Simulation summary

- Ta6B4AlSi (C2/m): DFT-LDA mean nearest-neighbour (NN) distance of silicon for a coordination number of 6 2.747 Å, mean nearest-neighbour (NN) distance of aluminum for a coordination number of 6 2.769 Å
- Ta4Nb4SiCN4 (C222): GGA-PBEsol mean nearest-neighbour (NN) distance of silicon for a coordination number of 6 2.397 Å
- Sn2SiGeO8 (Imm2): GGA-PBEsol mean nearest-neighbour (NN) distance of silicon for a coordination number of 6 1.842 Å
- ordered NiSi0.5Ge0.5 (Pmc21): GGA-PBE mean nearest-neighbour (NN) distance of silicon for a coordination number of 6 2.396 Å